Computed values

Q: What does r²SCAN+rVV10 give for the etch step (*N)2(*NH)Si(OH) + HF(g) → (*N)2(*NH)SiF + H2O(g) (HF replacing OH, with a neighbouring group of the surface as the proton's relay) on OH/NH-terminated β-Si3N4(0001) (6.0 OH/nm², 6.0 NH/nm²) (1.50 nm² cell) (remark: the saddle covers only a later part of the step; the surface is metastable, as it has a lower form; so low a frequency is only rough)?
A: The lower bound on the transition state's imaginary frequency is 128 cm-1.